compound & space group & system & method & remark & result \\
\hline
rutile SnO2 & P42/mnm & Sc on Sn's site, charge 0, spin 1/2, about Cs symmetry, nucleus: Sn with 6 O at 2.00 to 2.16 Å, 2.16 Å from the atom with the most spin & HSE06 & - & spin density integrated over the atom's Voronoi cell -0.006 electrons; PAW-sphere s spin population of the atom -0.003 electrons; integrated p spin density inside the atomic PAW sphere -0.006 electrons; atomic d spin population ρ$_{d}$ (PAW sphere) -0.003 electrons; atomic f spin population ρ$_{f}$ (PAW sphere) 0.001 electrons \\
amorphous mixed oxide of indium, gallium and zinc in the atomic proportions 1:3:2 & - & O atom (bonded to 1 In and 3 Ga; 3.13 Å from the defect) at interstitial H (charge +1; as a hydroxyl; nearest metals Ga at 2.4 Å, Ga at 2.5 Å, Ga at 2.5 Å, Zn at 2.6 Å and In at 3.1 Å) & LAK on r²SCAN geometries & such values missed their lab check; a learned potential made the glass; the sign means little, as η is near 1 & ¹⁷O quadrupolar coupling constant C_Q -1.94 MHz \\
an O vacancy near the interface of HfO2/SiO2 on Si(110) & - & 0.8 Å into the amorphous SiO2 from interface 1, the upper (110) face of Si against SiO2, at a site bonded to 2 Si & HISS & one site in one model; the same calculation in HSE06 missed its lab check & Fermi energy relative to the Si VBM at which charge states +1 and 0 are equally stable 0.43 eV \\
aqueous cleavage of the Sn-O bond of Sn(OH)3-OZn(OH)(H2O)2 (a cluster model of an oxide of In, Ga, Zn or Sn, such as IGZO or ITO) by H2O2 (keeping its O-O bond) & - & pathway with the entering group first bound to the metal, at 1 M etchant with 3 more explicit waters & r²SCAN-D4/SMD//B3LYP-D4 & this method missed its lab check; includes the metal's uptake of water; the metal may hold too few waters; forms with a further bridge, which can be much lower, were left out & relative Gibbs energy of the post-reaction complex (25 °C, separated reactants as zero) -89.3 kJ mol⁻¹ \\